BEEF-vdW gives RuTa₅ (C2/m) a cell volume per atom of 17 Å3/atom.